(101) face of α-cristobalite (SiO$_{2}$) bearing 4.9 single silanols (≡Si–OH) per square nanometre, reaction Zr-O-H* + SiMe3(NMe2) → Zr-O-SiMe3* + HNMe2 (next cycle's ligand exchange; following O-H* + ZrCl4 → O-ZrCl3* + HCl and then O-ZrCl3* + H2O → O-ZrCl2(OH)* + HCl and then O-ZrCl2(OH)* + H2O → O-ZrCl(OH)2* + HCl and then O-ZrCl(OH)2* + H2O → O-Zr(OH)3* + HCl; the grafted Zr is bonded to one O and one OH of the surface), slab area 1.63 nm² per cell; rev-vdW-DF2//r²SCAN+rVV10 (remark: not checked against measurements); pre-reaction adsorption energy (negative = energetically favorable): -0.85 eV; E$_{rxn}$ (non-interacting reactants to non-interacting products): -0.90 eV; ΔE from infinitely separated reactants to infinitely separated products for the best of the sites tested: -1.00 eV; ΔE (separated reactants → adsorbed products, before desorption): -1.25 eV; ΔE for desorption of the volatile product: 0.35 eV